Simulation summary

compound  functional  adatom–Zr bond length (shortest) at the most stable site [Å]  elevation above the unadsorbed surface's outermost atom at the energetically lowest site [Å]  adatom spin moment magnitude (Hirshfeld) at the preferred adsorption site [Bohr magnetons]
lone Ti ad-atom on Zr(0001)  PBEsol  2.52  1.92  1.33